DFT results

We ran r²SCAN molecular dynamics on one impact of a neutral 50 eV Ar atom on fluorinated monoclinic HfO2(-111), with 18.3 F per nm² (incident along the normal, aimed at a point 0.1 Å from the highest atom, which is F, on a line that passes 0.08 Å from F 1.8 Å above the top and 0.69 Å from Hf at the top, slab at 0 K, depths below the host's highest atom, negative above it) (remark: one trajectory, not a mean) and found that its instantaneous slab kinetic energy (t = 0.8 fs) is 0.00 eV, its instantaneous slab kinetic energy (t = 5 fs) is 0.00 eV, its instantaneous slab kinetic energy (t = 9.2 fs) is 0.04 eV, its instantaneous slab kinetic energy (t = 13.7 fs) is 2.52 eV, its instantaneous slab kinetic energy (t = 17.1 fs) is 11.22 eV and its instantaneous slab kinetic energy (t = 22.4 fs) is 22.17 eV.